PET-OMat-S (machine-learned potential) run on InCoSb (F-43m), neutral In-on-Co antisite (In_Co), 24-atom cell, from the pure elements finished: E_form = 1.59 eV
SevenNet-0 (machine-learned potential) run on Au3Ag2In3 (C2/m), neutral interstitial Ag (Ag_i), 24-atom cell, from the pure elements (remark: doubtful: the cell, or its vacuum, may be too small for this result) finished: E_form = 0.57 eV
HSE06 run on Mn2Zn5Ga (Pbam), neutral Mn vacancy, 32-atom cell, from the pure elements (remark: doubtful: it includes the strain energy of another functional's geometry) finished: E_form = 0.59 eV
AM05 run on HfMoCr4 (F-43m), neutral Hf vacancy, 24-atom cell, from the pure elements (remark: doubtful: it includes the strain energy of another functional's geometry) finished: E_form = 4.61 eV
PET-OMat-S (machine-learned potential) run on BaYAgSSe2 (Cmcm), neutral Y-on-Ag antisite (Y_Ag), 36-atom cell, from the pure elements finished: E_form = -0.51 eV
SevenNet-l3i5 (machine-learned potential) run on KAl2NbO6 (C2/c), neutral Nb vacancy defect (v_Nb), 40-atom cell, from the pure elements finished: E_form = 14.47 eV
r2SCAN run on Mg4AlSn (P4/mmm), neutral H interstitial (H_i), 24-atom cell, from the pure elements finished: E_form = -0.01 eV
SevenNet-l3i5+D3(BJ) (machine-learned potential) run on MgCdZn4Te6 (P1), neutral Zn vacancy (site 4 of 4), 36-atom cell, from the pure elements finished: E_form = 1.43 eV
HSE06 run on MgGe2I6 (P-1), neutral Mg vacancy defect (v_Mg), 36-atom cell, from the pure elements (remark: doubtful: it includes the strain energy of another functional's geometry) finished: E_form = 4.48 eV
r²SCAN+rVV10+SOC run on AuGa5Te8 (C2), neutral Ga vacancy defect (v_Ga) (site 4 of 4), 56-atom cell, from the pure elements (remark: doubtful: it includes the strain energy of another functional's geometry) finished: E_form = 2.01 eV
PBEsol run on Mg5Sc4 (I4/mmm), neutral Sc-on-Mg antisite (Sc_Mg) (next to 8 Mg and 4 Sc), 27-atom cell, Sc-rich finished: E_form = 0.57 eV
PBEsol run on BaMgSi (Pnma), neutral Mg vacancy defect (v_Mg), 24-atom cell, from the pure elements finished: E_form = 1.74 eV
LDA run on SnGe5 (P-3m1), neutral Ge vacancy defect (v_Ge) (site 5 of 5), 36-atom cell, Ge-rich (remark: doubtful: it includes the strain energy of another functional's geometry) finished: E_form = 2.84 eV
rev-vdW-DF2 run on Cs2TcCl4I2 (I4/mmm), neutral Cs vacancy, 36-atom cell, from the pure elements finished: E_form = 4.18 eV
r²SCAN+rVV10 run on Al7P3As4 (R3m), neutral Al-on-As antisite (Al_As) (site 2 of 4), 56-atom cell, from the pure elements (remark: doubtful: it includes the strain energy of another functional's geometry) finished: E_form = 3.88 eV
r²SCAN+D3(BJ) run on In3Ga3Se5Te (P3m1), neutral In-on-Ga antisite (In_Ga) (site 1 of 3), 48-atom cell, from the pure elements finished: E_form = 0.17 eV